Simulation summary

Calculations on Si substituting for Al (site 2 of 3) in monoclinic AlGaN2 (space group No. 8) (on 1 of 9 sublattice sites) with PET-OMat-S (machine-learned potential) yield an energy of substitution of 1.01 eV.